{"compound": "Al3Ti (titanium trialuminide)", "space_group": "No. 139", "system": "Co-for-Ti substitution (Co_{Ti}), TiAl3 prototype, Pearson symbol tI8", "method": "RPBE", "remark": "not checked against measurements; it's magnetic in only some functionals", "formation energy relative to that of Co's most stable site (extreme Al-rich limit, where a native defect costs no energy) [eV]": 0.00, "formation energy relative to that of Co's most stable site (extreme Ti-rich limit, where a native defect costs no energy) [eV]": 0.73, "formation energy relative to that of Co's most stable site (chemical potentials midway between their two extremes) [eV]": 0.00}
{"compound": "TiSi2 (titanium disilicide)", "space_group": "No. 70", "system": "Co-for-Ti substitution (Co_{Ti}), a < b < c", "method": "PBEsol", "remark": "not checked against measurements", "formation energy relative to that of Co's most stable site (extreme Ti-rich limit, where a native defect costs no energy) [eV]": 1.07, "formation energy relative to that of Co's most stable site (extreme Si-rich limit, where a native defect costs no energy) [eV]": 0.00, "formation energy relative to that of Co's most stable site (chemical potentials midway between their two extremes) [eV]": 0.00}
{"compound": "ZrSi2 (zirconium disilicide)", "space_group": "No. 63", "system": "Co-for-Si substitution (Co_{Si}), Si site, Wyckoff 4c, nearest neighbor Si, dNN = 2.60 Å", "method": "PBEsol", "remark": "not checked against measurements; it's magnetic in only some functionals", "formation energy relative to that of Co's most stable site (extreme Zr-rich limit, where a native defect costs no energy) [eV]": 0.00, "formation energy relative to that of Co's most stable site (extreme Si-rich limit, where a native defect costs no energy) [eV]": 2.10, "formation energy relative to that of Co's most stable site (chemical potentials midway between their two extremes) [eV]": 0.00}
{"compound": "CuAl", "space_group": "C2/m", "system": "Co on Al's site, the 2d Al site, cell with β = 125°", "method": "RPBE", "remark": "not checked against measurements; it's magnetic in only some functionals", "formation energy relative to that of Co's most stable site (extreme Cu-rich limit, where a native defect costs no energy) [eV]": 1.11, "formation energy relative to that of Co's most stable site (extreme Al-rich limit, where a native defect costs no energy) [eV]": 1.91, "formation energy relative to that of Co's most stable site (chemical potentials midway between their two extremes) [eV]": 1.51}
{"compound": "Ni2Si (dinickel silicide)", "space_group": "No. 62", "system": "Co-for-Ni substitution (Co_{Ni}), Wyckoff 4c site of Ni, shortest interatomic distance 2.29 Å (to Si)", "method": "r2SCAN", "remark": "not checked against measurements", "formation energy relative to that of Co's most stable site (extreme Ni-rich limit, where a native defect costs no energy) [eV]": 0.20, "formation energy relative to that of Co's most stable site (extreme Si-rich limit, where a native defect costs no energy) [eV]": 0.00, "formation energy relative to that of Co's most stable site (chemical potentials midway between their two extremes) [eV]": 0.00}
{"compound": "RuAl (ruthenium aluminide)", "space_group": "No. 221", "system": "Co-for-Al substitution (Co_{Al})", "method": "r2SCAN", "remark": "not checked against measurements; it's magnetic in only some functionals", "formation energy relative to that of Co's most stable site (extreme Ru-rich limit, where a native defect costs no energy) [eV]": 0.00, "formation energy relative to that of Co's most stable site (extreme Al-rich limit, where a native defect costs no energy) [eV]": 1.35, "formation energy relative to that of Co's most stable site (chemical potentials midway between their two extremes) [eV]": 0.40}
{"compound": "Mo3Al", "space_group": "No. 223", "system": "Co-for-Mo substitution (Co_{Mo})", "method": "r2SCAN", "remark": "not checked against measurements; it's magnetic in only some functionals", "formation energy relative to that of Co's most stable site (extreme Mo-rich limit, where a native defect costs no energy) [eV]": 1.58, "formation energy relative to that of Co's most stable site (extreme Al-rich limit, where a native defect costs no energy) [eV]": 0.00, "formation energy relative to that of Co's most stable site (chemical potentials midway between their two extremes) [eV]": 0.20}
{"compound": "RhAl", "space_group": "Pm-3m", "system": "Co on Al's site", "method": "PBEsol", "remark": "not checked against measurements", "formation energy relative to that of Co's most stable site (extreme Rh-rich limit, where a native defect costs no energy) [eV]": 0.00, "formation energy relative to that of Co's most stable site (extreme Al-rich limit, where a native defect costs no energy) [eV]": 2.85, "formation energy relative to that of Co's most stable site (chemical potentials midway between their two extremes) [eV]": 1.01}
{"compound": "TaSi2 (tantalum disilicide)", "space_group": "No. 180", "system": "Co-for-Si substitution (Co_{Si})", "method": "RPBE", "remark": "not checked against measurements; it's magnetic in only some functionals", "formation energy relative to that of Co's most stable site (extreme Ta-rich limit, where a native defect costs no energy) [eV]": 0.00, "formation energy relative to that of Co's most stable site (extreme Si-rich limit, where a native defect costs no energy) [eV]": 2.72, "formation energy relative to that of Co's most stable site (chemical potentials midway between their two extremes) [eV]": 0.00}
{"compound": "Al3Zr (zirconium trialuminide)", "space_group": "No. 139", "system": "Co-for-Al substitution (Co_{Al}), Al site (4c) in the ZrAl3-type structure", "method": "r2SCAN", "remark": "not checked against measurements", "formation energy relative to that of Co's most stable site (extreme Al-rich limit, where a native defect costs no energy) [eV]": 0.83, "formation energy relative to that of Co's most stable site (extreme Zr-rich limit, where a native defect costs no energy) [eV]": 0.00, "formation energy relative to that of Co's most stable site (chemical potentials midway between their two extremes) [eV]": 0.00}
{"compound": "RhSi (rhodium silicide)", "space_group": "No. 62", "system": "Co-for-Rh substitution (Co_{Rh})", "method": "r2SCAN", "remark": "not checked against measurements; it's magnetic in only some functionals", "formation energy relative to that of Co's most stable site (extreme Rh-rich limit, where a native defect costs no energy) [eV]": 1.65, "formation energy relative to that of Co's most stable site (extreme Si-rich limit, where a native defect costs no energy) [eV]": 0.00, "formation energy relative to that of Co's most stable site (chemical potentials midway between their two extremes) [eV]": 0.00}